Calculated properties

Q: What does DFT-r2SCAN give for K2DyNpO6 (Fm-3m) (remark: 4f levels left out)?
A: The hull distance is 12 meV atom⁻¹ and the theoretical density is 6.17 g/cm^3.

Task: estimate the DFT-r2SCAN result for Ba4NpHf3O12 (Im-3m).
Answer: E_form -3.57 eV per atom

Task: estimate the DFT-r2SCAN result for V4Rh5As5 (I-4).
Answer: average QTAIM atomic volume of V 10.4 Å³, average QTAIM atomic volume of Rh 18.8 Å³ and average QTAIM atomic volume of As 20.2 Å³

Q: What does DFT-r2SCAN give for Sc2Pt (Pnma)?
A: The CIE 1976 lightness is 75, the a* value is 1, the colour coordinate b* is 12 and the C* value in CIELAB color space is 12.